First-principles data

## (100) silicon substrate, originally bare with buckled dimers in a p(2×2) pattern, that has taken up 6.8 × 10¹⁴ F atoms cm⁻², recoil ejection of F from the surface, kick along the outward normal to the F atom, which has 1 F-Si bond to the surface and is outermost, 1.18 nm² cell at 0 K, one trajectory after a recoil of 6.918 eV
r²SCAN molecular dynamics results
greatest force pulling the F back: 4.16 eV/Å
rise of the F at the greatest force: 0.53 Å
angle of its flight from the normal (as the F comes clear): 19 degrees
kinetic energy of its lateral motion (as the F comes clear): 0.08 eV
kinetic energy of the slab (as the F comes clear): 0.31 eV
largest displacement in the slab (as the F comes clear): 0.55 Å

## H-terminated Si0.5Ge0.5(100)-(2×1) (one H per dimer atom) after addition of 4.9 HF per nm², recoil ejection of F from the surface, kick along the outward normal to the F atom, which has 1 F-Si bond to the surface and is outermost, 1.22 nm² cell at 0 K, one trajectory after a recoil of 7.923 eV
r²SCAN molecular dynamics results
greatest force pulling the F back: 4.60 eV/Å
rise of the F at the greatest force: 0.53 Å
angle of its flight from the normal (as the F comes clear): 21 degrees
kinetic energy of its lateral motion (as the F comes clear): 0.10 eV
kinetic energy of the slab (as the F comes clear): 1.00 eV
largest displacement in the slab (as the F comes clear): 1.13 Å

## F-modified TiN(100) (22.4 F nm⁻² added to the bare surface), recoil ejection of F from the surface, kick along the outward normal to the F atom, which has 1 F-Ti bond to the surface and is outermost, 0.71 nm² cell at 0 K, one trajectory after a recoil of 5.929 eV
r²SCAN molecular dynamics results
greatest force pulling the F back: 4.20 eV/Å
rise of the F at the greatest force: 0.45 Å
angle of its flight from the normal (as the F comes clear): 0 degrees
kinetic energy of its lateral motion (as the F comes clear): 0.00 eV
kinetic energy of the slab (as the F comes clear): 0.38 eV
largest displacement in the slab (as the F comes clear): 0.25 Å

## fluorinated α-Al2O3(0001), with 5.1 terminal F and 5.1 bridging F per nm², recoil ejection of F from the surface, kick along the outward normal to the F atom, which has 1 F-Al bond to the surface and is outermost, 1.37 nm² cell at 0 K, one trajectory after a recoil of 8.106 eV
r²SCAN molecular dynamics results
greatest force pulling the F back: 4.88 eV/Å
rise of the F at the greatest force: 0.45 Å
angle of its flight from the normal (as the F comes clear): 11 degrees
kinetic energy of its lateral motion (as the F comes clear): 0.02 eV
kinetic energy of the slab (as the F comes clear): 0.44 eV
largest displacement in the slab (as the F comes clear): 0.34 Å

## fluorinated monoclinic HfO2(001), with 7.6 bridging F per nm², recoil ejection of F from the surface, kick 25° from the outward normal at a random open azimuth to the F atom, which has 2 F-Hf bonds to the surface and is outermost, 1.06 nm² cell at 0 K, one trajectory after a recoil of 9.732 eV
r²SCAN molecular dynamics results
remark: the fragment may still share charge with the slab where its flight was stopped
greatest force pulling the F back: 3.18 eV/Å
rise of the F at the greatest force: 0.81 Å
angle of its flight from the normal (as the F comes clear): 38 degrees
kinetic energy of its lateral motion (as the F comes clear): 1.12 eV
kinetic energy of the slab (as the F comes clear): 0.38 eV
largest displacement in the slab (as the F comes clear): 0.34 Å

## α-quartz SiO2(0001) with 9.7 geminal silanols per nm², then modified (added HF: 0.7 per nm²), recoil ejection of F from the surface, kick along the outward normal to the F atom, which has 1 F-Si bond to the surface and lies 2.44 Å below the highest atom, 1.44 nm² cell at 0 K, one trajectory after a recoil of 10.22 eV
r²SCAN molecular dynamics results
greatest force pulling the F back: 4.42 eV/Å
rise of the F at the greatest force: 0.89 Å
angle of its flight from the normal (as the F comes clear): 29 degrees
kinetic energy of its lateral motion (as the F comes clear): 0.39 eV
kinetic energy of the slab (as the F comes clear): 0.88 eV
largest displacement in the slab (as the F comes clear): 1.42 Å